Simulation summary

Q: What does DFT (r2SCAN) give for As substituting for Si at the Σ5 (310)[001] symmetric tilt grain boundary in diamond-cubic Si (substituting for Si 0.9 Å from the boundary plane, charge +1, one solute atom per 0.94 nm²) (remark: not checked against measurements; no finite-size charge correction)?
A: The dopant or impurity segregation energy, bulk Si substitutional site as zero (negative if trapped) is -0.06 eV.